HSE06 on r2SCAN geometries predicts that a Zn atom (neighbours O at 1.85, 1.92, 2.02 and 2.19 Å; nearest metal Zn at 2.76 Å; 2.3 Å from the defect) at an O vacancy (charge +2; the missing O was bonded to 2 In and 2 Zn; nearest metals In at 2.0 Å, Zn at 2.2 Å, Zn at 2.3 Å, Ga at 3.4 Å and Ga at 3.8 Å) in amorphous InGaZnO₄ with a low mass density of 5.24 g cm⁻³ (remark: such values missed their lab check; a learned potential made the glass; includes a lasting rearrangement of the glass; the sign means little, as η is near 1) has a ⁶⁷Zn NMR quadrupolar coupling parameter C_Q of -33.0 MHz and an EFG tensor asymmetry of 0.88.